Simulation summary

B2 cobalt monosilicide, Ru_Co defect, 1 in 16 by DFT (PBEsol) (remark: doubtful) -> net spin moment of the cell 8.088 μB
GaAl2PAs2 (space group P3m1), (11-20) surface, 5.9 Å film by HSE06@PBE -> ionization potential 5.8 eV
KNbO3 (space group Amm2), neutral K vacancy, 30-atom cell, from the pure elements by DFT (PBE) (remark: doubtful: it includes the strain energy of another functional's geometry) -> formation energy 4.2 eV
SnGeO4 (space group P21/c) by PBE0@PBE -> calculated band gap 2.7 eV
IrCoAl2, (110) thin film, about 8 Å thick by DFT-LDA -> density of states within about 0.2 eV of the Fermi level 0.628 states/eV per atom
Al2Cu, (100) thin film, about 9 Å thick, with Ir for the outermost Al by r2SCAN meta-GGA -> density of states within about 0.2 eV of the Fermi level 0.466 states/eV per atom
elemental iron, (001) thin film, about 8 Å thick by DFT (PBEsol) (remark: doubtful) -> lattice constant a 2.406 Å, mean distance to the nearest neighbour 2.368 Å, height between the outermost atoms 6.745 Å
ScInN2 (space group R-3m), neutral N vacancy (next to 3 In and 3 Sc), 32-atom cell, from the pure elements by PET-OMAD-S+D3(BJ) (machine-learned potential) -> formation energy 2.6 eV
(010)-oriented RuIr5 surface (space group C2/m, no. 12), 16.2 Å film by PET-OMat-S (machine-learned potential) -> surface energy 2.9 J/m²
IrCuAl2 (space group Pmmm), neutral Cu vacancy, under -3% of biaxial strain in the (100) plane, 32-atom cell by optB88-vdW -> density of states within about 0.4 eV of the Fermi level 0.336 states/eV per atom
tantalum monocarbide (space group I4/mmm, no. 139), under -1.6% of biaxial strain in the (001) plane by r2SCAN meta-GGA -> density of states within about 0.4 eV of the Fermi level 0.290 states/eV per atom
IrCoGe2 (space group P21), (001) surface, 4.8 Å film by DFT (PBEsol) -> mean distance to the nearest neighbour 2.367 Å, distance between the film's outermost nuclei 3.023 Å, shortest distance between two atoms 2.355 Å
(110)-oriented fluorite-type cobalt disilicide surface (space group Fm-3m, no. 225), 9.4 Å film by revPBE (remark: doubtful: it includes the strain energy of another functional's geometry) -> surface energy 1.6 J/m²
(10-10)-oriented wurtzite zinc telluride surface, 11.1 Å film by DFT (PBEsol) -> electron affinity 3.5 eV [measured: ZnTe (cubic, F-43m): electron affinity = 3.5 eV]
zirconium chloronitride (space group R-3m, no. 166), neutral V_Zr defect, 24-atom cell, from the pure elements by PET-OMat-S+D3(BJ) (machine-learned potential) -> formation energy 12.5 eV
ZrNb3 (space group Cmmm), (010) surface, 12.0 Å film by PET-OMAD-S (machine-learned potential) -> surface energy 1.8 J/m²
AuAgTe4 (space group P2/c, no. 13), neutral Ag_Au defect, 24-atom cell by DFT (PBEsol) -> mean outward shift of the defect site's first shell of neighbours 0.048 Å, largest shift of a host atom 0.058 Å
(11-20)-oriented ordered In0.5Al0.5P0.5As0.5 surface (space group R3m, no. 160), 4.1 Å film by HSE06@PBE -> electron affinity 3.4 eV
Li4GeO4 (space group Cmcm), neutral Li vacancy (site 1 of 2), 36-atom cell, from the pure elements by DFT (PBE) (remark: doubtful: it includes the strain energy of another functional's geometry) -> formation energy 4.2 eV
Zr2Fe (space group I4/mcm, no. 140), neutral H_i defect, 24-atom cell, Zr-rich by DFT (PBEsol) -> formation energy -0.6 eV
(001)-oriented germanium surface (space group P43212, no. 96), 5.3 Å film, hydrogen-capped by PET-OMat-S (machine-learned potential) -> surface energy relative to the bulk and H2 molecules 0.342 J/m²
HfCuGe (space group I4/mmm), (001) surface, 20.0 Å film by DFT-LDA -> density of states within about 0.2 eV of the Fermi level 0.388 states/eV per atom
gallium(III) phosphide (space group I-4m2, no. 119), under +2.4% of biaxial strain in the (001) plane by DFT (PBE) -> calculated widest gap near the Fermi level 1.206 eV, calculated gap between filled and empty levels 1.206 eV [measured: unstrained GaP (F-43m): band gap = 2.26 eV (approximate)]
copper by DFT-LDA -> density of states within about 0.2 eV of the Fermi level 0.296 states/eV per atom, mean Fermi velocity 10.98 10⁵ m/s
RuCuAl4 (space group R-3m), (11-20) surface, 4.0 Å film by DFT-LDA -> work function 4.5 eV
WGeSi (space group I4mm, no. 107) by DFT (PBEsol) -> volume 14 Å³ per atom
CoFe (space group Cmmm), (100) surface, 5.6 Å film by DFT (PBEsol) -> work function 4.2 eV
hafnon (hafnium orthosilicate), neutral V_Si defect, 36-atom cell by r2SCAN meta-GGA -> net spin moment of the cell 4 μB, largest spin moment on one atom 0.830 μB
CoRh (space group P4/mmm, no. 123) by DFT-LDA -> density of states within about 0.2 eV of the Fermi level 1.323 states/eV per atom, spin polarisation near the Fermi level -24.35 %, largest spin moment on one atom 1.663 μB
hafnium disulphide, freestanding sheet by HSE06 hybrid DFT -> electron affinity 4.9 eV
PtInGa (space group F-43m, no. 216) by DFT (PBE) -> lattice constant a 6.269 Å, density 10.24 g/cm³, mean distance to the nearest neighbour 2.714 Å, shortest distance between two atoms 2.714 Å
(010)-oriented ordered In0.25Ga0.75As0.75Sb0.25 surface (space group Cm, no. 8), 8.3 Å film by DFT (PBEsol) -> surface energy 0.5 J/m²